Computed values

Q: What does r2SCAN meta-GGA give for tetragonal Mg2NiPt (space group #139)?
A: The density of electronic states at εF is 0.24 per eV per atom.